Calculated properties

| compound | space group | case | functional | remark | density of states within about 0.4 eV of the Fermi level [states/eV per atom] |
|---|---|---|---|---|---|
| TiTaRu2 | #225 | V_Ru⁰, simulation box of 32 atoms | r²SCAN | doubtful | 0.582 |